Within HSEsol, a neutral In vacancy (V_In) in GaInAsSb (R3m, No. 160) (cell size N_atoms = 28) is found to have a net spin magnetisation per cell of 2.995 μ_B and a largest local magnetic moment (spin contribution) of 0.212 μ_B.
The (110) facet of tiemannite (mercury(II) selenide) (slab thickness = 4.3 Å) was studied in PET-OMAD-S+D3(BJ) (machine-learned potential), where its γ_surf equals 0.4 J m-2.
Within DFT-PBEsol, the (100) surface of AuGa (Pnma) (15.5 Å film) is found to have a density of electronic states g(E) within roughly 0.2 eV on either side of the Fermi level of 0.332 states/eV per atom.
Within SevenNet-0+D3(BJ) (machine-learned potential), a neutral Mg vacancy in normal spinel Mg2TiO4 (Fd-3m) (28-atom cell, from the pure elements) is found to have a formation energy E_f of 9.0 eV.